DFT results

isolated Pt adatom at the B-type step (triangular microfacet) on Au(111) by transition-state theory on PBEsol with r2SCAN+rVV10's prefactor (remark: the same calculation in r2SCAN+rVV10 missed its lab check on barriers; the adatom is metastable, as it's lower once it enters or rearranges the surface) => single-path rate of terrace migration by hopping at 25 °C 1e+10 s⁻¹, single-path rate of terrace migration by hopping at 100 °C 2.9e+10 s⁻¹
a single Ta adatom at an A step (with a square microfacet) of Pd(111) by transition-state theory on PBEsol (remark: the same calculation in r2SCAN+rVV10 missed its lab check on barriers; the adatom is metastable, as it's lower once it enters or rearranges the surface; the prefactor is assumed, and may be tenfold off; only a scale, as the barrier is under 3 kT) => single-path rate of terrace migration by hopping at 250 °C 2.2e+11 s⁻¹, single-path rate of terrace migration by hopping at 400 °C 3.9e+11 s⁻¹
a single Sn adatom at an A step (with a square microfacet) of Ru(0001) by transition-state theory on PBEsol (remark: the same calculation in r2SCAN+rVV10 missed its lab check on barriers) => single-path rate of terrace migration by hopping at 25 °C 6.9e+09 s⁻¹, single-path rate of terrace migration by hopping at 100 °C 2e+10 s⁻¹, single-path rate of terrace migration by hopping at 250 °C 6.9e+10 s⁻¹
a single W adatom at an A step (with a square microfacet) of Os(0001) by transition-state theory on RPBE with r2SCAN+rVV10's prefactor (remark: the same calculation in r2SCAN+rVV10 missed its lab check on barriers) => single-path rate of terrace migration by hopping at 25 °C 1.9 s⁻¹, single-path rate of terrace migration by hopping at 100 °C 520 s⁻¹, single-path rate of terrace migration by hopping at 250 °C 310000 s⁻¹, single-path rate of terrace migration by hopping at 400 °C 1.1e+07 s⁻¹
isolated Al adatom at an Cu-alloyed A-type step edge on Al(111) (Cu in alternate edge sites) by transition-state theory on PBEsol with r2SCAN+rVV10's prefactor (remark: the same calculation in r2SCAN+rVV10 missed its lab check on barriers; the added element's arrangement is assumed; only a scale, as the barrier is under 3 kT) => single-path rate of terrace migration by hopping at 100 °C 2.4e+11 s⁻¹, single-path rate of terrace migration by hopping at 250 °C 5.1e+11 s⁻¹, single-path rate of terrace migration by hopping at 400 °C 7.8e+11 s⁻¹